First-principles data

Sn7Ni2Ce3 (Cmmm, orthorhombic) by r2SCAN -> density 7.84 g cm⁻³, formation energy ΔEcp relative to the most competing phases -8 meV/atom, atomization energy per atom 4.28 eV atom⁻¹, total density of states (TDOS) at EF 0.42 per eV per atom